Calculated properties

TiCoIrSn (F-43m) by r2SCAN meta-GGA → enthalpy of formation -0.54 eV atom⁻¹
C9H7N7 (Pc) by r2SCAN+rVV10 → elastic modulus c46 -9.8 GPa
ZnInAlTe2Se2 (C2) by r2SCAN+rVV10 → effective mass of holes in the a direction 0.16 m0, mh* along b 1.5 m0, hole effective mass mh* normal to the (001) plane 9.8 m0
TlInGa2I8 (I-4m2) by r2SCAN+rVV10 → hull distance 49 meV per atom, cohesive energy 2.45 eV atom⁻¹, ρ_calc 4.60 g/cm3, ΔHf (incl. SOC) -0.530 eV atom⁻¹
Rb3TaTe2Se2 (Fmm2) by r2SCAN+rVV10 → minimum Ta–Se interatomic distance 2.38 Å, minimum Ta–Te interatomic distance 2.65 Å, minimum Rb–Se interatomic distance 3.39 Å
CH4O2N2 (P212121) by r2SCAN+rVV10 → ⟨V_Bader⟩(C) 3.8 Å^3, ⟨V_Bader⟩(H) 2.3 Å^3, ⟨V_Bader⟩(O) 16.8 Å^3, ⟨V_Bader⟩(N) 12.1 Å^3
CsFeMo2O8 (P-3) by r2SCAN+U → valence-band separation Ev1 − Ev2 within the VBM spin channel 0.01 eV
Cs2HgIBr3 (P21/m) by r2SCAN+rVV10 → mh* along b 1.2 m0, hole effective mass perpendicular to the bc plane 5.3 m0, hole effective mass along the c axis 6.1 m0
C11H10N2O2S2 (P-1) by r2SCAN+rVV10 → B/G 2.66, vl 3.54 km s⁻¹, shear-wave speed cs 1.77 km s⁻¹, mean sound velocity vm 1.98 km s⁻¹, Debye characteristic temperature 274 K, minimal lattice thermal conductivity (k_min) 0.85 W m⁻¹ K⁻¹
TiPd5Ge (P4/mmm) by r2SCAN meta-GGA → electronic DOS at the Fermi energy 0.30 per eV per atom
Na2YMoF8 (P2/m) by r2SCAN+U → volume per atom 12.9 Å3/atom
Y5Os2O12 (C2/m) by r2SCAN shifted to the HSE06 gap → refractive index n along [010] at λ = 589 nm 0.45, refractive index (589 nm, 4° from c) 1.95, refractive index at 589 nm nearly parallel to a* 2.21
BaFeSi (Cmcm) by r2SCAN+rVV10 → volume per atom 28.1 Å3/atom
Ti5Ni4In (P4/m) by r2SCAN meta-GGA → shear elastic modulus 51.1 GPa, elastic modulus (E) 138 GPa, ν 0.35, ρ_calc 6.73 g/cm3, incompressibility K 154 GPa, universal anisotropic index 0.24
Ag3(AsF6)F6 (P-1) by r2SCAN meta-GGA → elastic modulus c11 30.6 GPa, elastic modulus c12 26.5 GPa, elastic modulus c13 3.2 GPa, elastic modulus c22 51.4 GPa, elastic modulus c23 8.7 GPa, elastic modulus c33 65.1 GPa
Sc2(SeO3)2(SeO4) (P21/c) by r2SCAN + spin-orbit coupling → r2SCAN-calculated gap including spin-orbit effects 4.48 eV
GdIrSi3 (I4mm) by r2SCAN meta-GGA → largest on-site spin moment (sphere-integrated) 7.04 Bohr magnetons
Ag2BiSbTe4 (P2/m) by r2SCAN+rVV10 → CIE L* 89, a* -1, b* -2, C*ab 2
UTeBr (Pmmn) by r2SCAN+rVV10 → effective mass of holes in the a direction 1.8 m0
NbPt4Be3 (P4/mmm) by r2SCAN meta-GGA → electronic DOS at the Fermi energy 0.26 per eV per atom
YbBiGeO5 (Pbca) by HSE06 hybrid DFT → calculated VBM–CBM gap 4.41 eV
K3BeF5 (I4/mcm) by r2SCAN + spin-orbit coupling → spin-splitting energy ΔE (VB) 0.00 meV, valence-band spin-splitting coefficient α 0.00 eV Å, spin-splitting energy ΔE (CB) 0.00 meV, spin-splitting strength α in the conduction band 0.00 eV Å
ScTa2Pt9 (P4/mmm) by r2SCAN meta-GGA → Sc-3d N(EF) per eV per Sc atom 0.21, Ta-5d N(EF) per eV per Ta atom 1.67, Pt-5d N(EF) per eV per Pt atom 0.26
Cs2Cu3CrF12 (R-3m) by r2SCAN+U → enthalpy of formation -2.44 eV atom⁻¹
Rb2Y2SnS6 (C2/m) by r2SCAN+rVV10 → n-type DOS effective mass 1.7 m0, NC (300 K) 5.6e+19 cm^-3, energy difference between the first and second conduction bands 1.62 eV, hole effective mass mp* 1.3 m0, density of states effective mass of holes 2.8 m0, NV (300 K) 1.2e+20 cm^-3
HoCo3Cu2 (P6/mmm) by r2SCAN meta-GGA → ⟨V_Bader⟩(Ho) 15.2 Å^3, ⟨V_Bader⟩(Co) 14.0 Å^3, ⟨V_Bader⟩(Cu) 13.1 Å^3
HfZnGaAl (Pmmm) by r2SCAN meta-GGA → ħω_p 6.02 eV, √⟨v_F²⟩ 10.0 ×10⁵ m/s, ρ·λ 14.4 ×10⁻¹⁶ Ω m², ωp,min 5.92 eV, maximum plasma energy ħω_p 6.20 eV, ρλ product along the best axis 13.9 ×10⁻¹⁶ Ω m²
MnCoSi2 (P4/mmm) by r2SCAN meta-GGA → minimum Co–Si interatomic distance 2.38 Å, minimum Mn–Si interatomic distance 2.38 Å
Y3AsTe2 (P-3m1) by r2SCAN+rVV10 → electronic DOS at the Fermi energy 0.43 per eV per atom
Ca2Rh3As (R-3m) by r2SCAN meta-GGA → average net Bader charge per Ca atom 1.32 e, average net Bader charge per Rh atom -0.72 e, average net Bader charge per As atom -0.48 e
Ba2Mg12Zn7 (P-6) by r2SCAN meta-GGA → Ba-5d N(EF) per eV per Ba atom 0.95, Zn-3d N(EF) per eV per Zn atom 0.004
K2Be2Si6O15 (Cmc21) by r2SCAN meta-GGA → enthalpy of formation -2.95 eV atom⁻¹